Simulation summary

When silicon dangling bond with two Si neighbors and one O neighbor, near the interface between Si(001) and HfSiO4 (0.6 Å into the Si from interface 2, the lower (001) face of Si against HfSiO4, total charge 0, reaction: Si-H → bare Si + H in a nearby bond) is calculated with r2SCAN meta-GGA (remark: one path at one site in one model; the products have a lower arrangement; only H's modes are counted; the same calculation in HSE06 missed its lab check), the zero-point correction to the forward barrier (with hydrogen) is -0.059 eV, the zero-point correction to the forward barrier (with deuterium) is -0.042 eV, the zero-point correction to the reverse barrier (with hydrogen) is -0.050 eV, the zero-point correction to the reverse barrier (with deuterium) is -0.035 eV, the zero-point correction to the reaction energy (with hydrogen) is -0.009 eV and the zero-point correction to the reaction energy (with deuterium) is -0.006 eV.

When a Si dangling bond (backed by three O) near the interface of SiO2 on Si(111) (4.8 Å into the amorphous SiO2 from interface 2, total charge 0, reaction: Si• + H2 → Si-H + H) is calculated with r2SCAN meta-GGA (remark: one path at one site in one model; only H's modes are counted; the same calculation in HSE06 missed its lab check), the zero-point correction to the forward barrier (with hydrogen) is -0.131 eV, the zero-point correction to the forward barrier (with deuterium) is -0.093 eV, the zero-point correction to the reverse barrier (with hydrogen) is -0.045 eV, the zero-point correction to the reverse barrier (with deuterium) is -0.032 eV, the zero-point correction to the reaction energy (with hydrogen) is -0.086 eV and the zero-point correction to the reaction energy (with deuterium) is -0.061 eV.

We ran r2SCAN meta-GGA on regular Zn-O bond near the a-HfO2/a-InGaZn4O7 interface (1.9 Å into the amorphous InGaZn4O7 from interface 2, total charge 0, reaction: Zn-O + H2O → Zn-OH + H-O) (remark: one path at one site in one model; only H's modes are counted; not checked against measurements) and found that its zero-point correction to the forward barrier (with hydrogen) is -0.017 eV, its zero-point correction to the forward barrier (with deuterium) is -0.012 eV, its zero-point correction to the reverse barrier (with hydrogen) is -0.005 eV, its zero-point correction to the reverse barrier (with deuterium) is -0.003 eV, its zero-point correction to the reaction energy (with hydrogen) is -0.013 eV and its zero-point correction to the reaction energy (with deuterium) is -0.009 eV.

When a Ge dangling bond (backed by three Ge) near the interface of Al2O3 on Ge(001) (0.6 Å into the Ge from interface 2, the lower (001) face of Ge against Al2O3, total charge 0, reaction: Ge• + H2O → Ge-OH + H) is calculated with r2SCAN meta-GGA (remark: one path at one site in one model; the bonds that change differ from those named; the released atom ends up bonded, not free; the start is hardly a minimum; only H's modes are counted, with one too many at the saddle; not checked against measurements), the zero-point correction to the forward barrier (with hydrogen) is -0.055 eV, the zero-point correction to the forward barrier (with deuterium) is -0.039 eV, the zero-point correction to the reverse barrier (with hydrogen) is -0.061 eV, the zero-point correction to the reverse barrier (with deuterium) is -0.043 eV, the zero-point correction to the reaction energy (with hydrogen) is 0.006 eV and the zero-point correction to the reaction energy (with deuterium) is 0.004 eV.

We ran r2SCAN meta-GGA on near-interface oxygen vacancy in a-Al2O3/a-InGaZn4O7 (2.2 Å into the amorphous InGaZn4O7 from interface 1, total charge +1, reaction: H in the O vacancy → the vacancy + H on a nearby anion) (remark: one path at one site in one model; only H's modes are counted; not checked against measurements) and found that its zero-point correction to the forward barrier (with hydrogen) is -0.054 eV, its zero-point correction to the forward barrier (with deuterium) is -0.038 eV, its zero-point correction to the reverse barrier (with hydrogen) is -0.203 eV, its zero-point correction to the reverse barrier (with deuterium) is -0.144 eV, its zero-point correction to the reaction energy (with hydrogen) is 0.149 eV and its zero-point correction to the reaction energy (with deuterium) is 0.105 eV.

When near-interface oxygen vacancy in a-Al2O3/a-InGa3Zn2O8 (5.2 Å into the amorphous Al2O3 from interface 1, total charge +1, reaction: H in the O vacancy → the vacancy + H on a nearby anion) is calculated with r2SCAN meta-GGA (remark: one path at one site in one model; only H's modes are counted, with one too many at the saddle; not checked against measurements), the zero-point correction to the forward barrier (with hydrogen) is -0.059 eV, the zero-point correction to the forward barrier (with deuterium) is -0.041 eV, the zero-point correction to the reverse barrier (with hydrogen) is -0.111 eV, the zero-point correction to the reverse barrier (with deuterium) is -0.079 eV, the zero-point correction to the reaction energy (with hydrogen) is 0.053 eV and the zero-point correction to the reaction energy (with deuterium) is 0.037 eV.

We ran r2SCAN meta-GGA on a Si dangling bond (backed by two Ge and one O) near the interface of HfO2/SiO2 on Si0.75Ge0.25(001) strained to Si (0.4 Å into the Si0.75Ge0.25 from interface 4, the lower (001) face of Si0.75Ge0.25 against SiO2, total charge +1, reaction: Si-H + H in a bond of the channel → bare Si + H2) (remark: one path at one site in one model; only H's modes are counted; the same calculation in HSE06 missed its lab check) and found that its zero-point correction to the forward barrier (with hydrogen) is -0.083 eV, its zero-point correction to the forward barrier (with deuterium) is -0.058 eV, its zero-point correction to the reverse barrier (with hydrogen) is -0.047 eV, its zero-point correction to the reverse barrier (with deuterium) is -0.033 eV, its zero-point correction to the reaction energy (with hydrogen) is -0.036 eV and its zero-point correction to the reaction energy (with deuterium) is -0.025 eV.

We ran r2SCAN meta-GGA on near-interface oxygen vacancy in a-SiO2/a-InGaZnO4 (0.1 Å into the amorphous SiO2 from interface 2, total charge +2, reaction: H in the O vacancy + H on a nearby anion → the vacancy + H2) (remark: one path at one site in one model; a doubtful saddle; no saddle lies above both ends; only H's modes are counted; not checked against measurements) and found that its zero-point correction to the forward barrier (with hydrogen) is -0.131 eV, its zero-point correction to the forward barrier (with deuterium) is -0.093 eV, its zero-point correction to the reverse barrier (with hydrogen) is 0.000 eV, its zero-point correction to the reverse barrier (with deuterium) is 0.000 eV, its zero-point correction to the reaction energy (with hydrogen) is -0.131 eV and its zero-point correction to the reaction energy (with deuterium) is -0.093 eV.

We ran r2SCAN meta-GGA on Si DB with N_2O backbonding near the Si4O5N2/Si(001) interface (4.1 Å into the amorphous Si4O5N2 from interface 1, total charge 0, reaction: Si• + NH3 → Si-NH2 + H) (remark: one path at one site in one model; the bonds that change differ from those named; only H's modes are counted, with one too many at the saddle; not checked against measurements) and found that its zero-point correction to the forward barrier (with hydrogen) is -0.236 eV, its zero-point correction to the forward barrier (with deuterium) is -0.167 eV, its zero-point correction to the reverse barrier (with hydrogen) is 0.057 eV, its zero-point correction to the reverse barrier (with deuterium) is 0.040 eV, its zero-point correction to the reaction energy (with hydrogen) is -0.293 eV and its zero-point correction to the reaction energy (with deuterium) is -0.207 eV.

We ran r2SCAN meta-GGA on an N DB with two Al back bonds and one Ga back bond near the SiO2/Al0.25Ga0.75N interfaces on the polar faces (0.8 Å into the Al0.25Ga0.75N from interface 2, the N face, (000-1), of Al0.25Ga0.75N against SiO2, total charge +1, reaction: N-H + H on an anion → bare N + H2) (remark: one path at one site in one model; the end was held apart, and is no minimum; a doubtful saddle; no saddle lies above both ends; more than one step, with one saddle converged; only H's modes are counted; not checked against measurements) and found that its zero-point correction to the forward barrier (with hydrogen) is -0.231 eV, its zero-point correction to the forward barrier (with deuterium) is -0.163 eV, its zero-point correction to the reverse barrier (with hydrogen) is 0.000 eV, its zero-point correction to the reverse barrier (with deuterium) is 0.000 eV, its zero-point correction to the reaction energy (with hydrogen) is -0.231 eV and its zero-point correction to the reaction energy (with deuterium) is -0.163 eV.

When regular Al-O bond near the a-Al2O3/a-InGaZnO4 interface (0.3 Å into the amorphous InGaZnO4 from interface 1, total charge 0, reaction: among the atoms of Al-O + HF, a step that breaks In-O, In-O, In-O, In-O, In-O, O-Al and O-H and forms In-F, In-O, In-O, In-O, In-O, O-Al and O-H) is calculated with r2SCAN meta-GGA (remark: one path at one site in one model; a more direct path may be much lower; may include a change elsewhere in the stack; only H's modes are counted, with one too many at the saddle; not checked against measurements), the zero-point correction to the forward barrier (with hydrogen) is -0.076 eV, the zero-point correction to the forward barrier (with deuterium) is -0.054 eV, the zero-point correction to the reverse barrier (with hydrogen) is -0.038 eV, the zero-point correction to the reverse barrier (with deuterium) is -0.027 eV, the zero-point correction to the reaction energy (with hydrogen) is -0.039 eV and the zero-point correction to the reaction energy (with deuterium) is -0.027 eV.

When an O vacancy near the interface of amorphous HfO2 on monolayer WSe2 (6.3 Å into the amorphous HfO2 from interface 1, total charge +1, reaction: H in the O vacancy → the vacancy + H on a nearby anion) is calculated with r2SCAN+rVV10 (remark: one path at one site in one model; an end point may not be fully relaxed; may include a change elsewhere in the stack; more than one step, with one saddle converged; the path dips below its start; only H's modes are counted; not checked against measurements), the zero-point correction to the forward barrier (with hydrogen) is -0.045 eV, the zero-point correction to the forward barrier (with deuterium) is -0.032 eV, the zero-point correction to the reverse barrier (with hydrogen) is -0.179 eV, the zero-point correction to the reverse barrier (with deuterium) is -0.127 eV, the zero-point correction to the reaction energy (with hydrogen) is 0.135 eV and the zero-point correction to the reaction energy (with deuterium) is 0.095 eV.